Computed values

Q: What does r2SCAN on HSE06 geometries give for a Sn_Hf-V_O pair in monoclinic hafnia (charge -1, spin 1/2, on the O site with 3 Hf at a mean 2.08 Å, about C1 symmetry, nucleus: O with 3 Hf at 2.08 to 2.14 Å, 2.89 Å from the atom with the most spin)?
A: The ¹⁷O quadrupolar coupling constant C_Q is 1.93 MHz and the Voronoi atomic spin population ρ is 0.030 electrons.

Q: What does r2SCAN on HSE06 geometries give for a Zr_Si-V_O pair in α-quartz silicon dioxide (charge -1, spin 1/2, about C1 symmetry, nucleus: O with 2 Si at 1.60 to 1.62 Å, 3.63 Å from the atom with the most spin)?
A: The ¹⁷O quadrupolar coupling constant C_Q is -5.14 MHz and the Voronoi atomic spin population ρ is 0.024 electrons.